1. monoclinic HfO2 (P21/c), interstitial H next to a substitutional N impurity at the O site, on the O site with 4 Hf neighbours at a mean 2.20 Å, net spin 1 μB at charge -1 and 0 μB at charge -2, in a metastable form at charge -1: HISS (remark: one charge is never the lowest (negative U); the pair isn't bound at some charges) mass-weighted structural difference ΔQ = (Σ mi ΔR_i²)^½ between charge states -1 and -2 3.68 amu^½ Å, largest single-atom relaxation between charge states -1 and -2 0.62 Å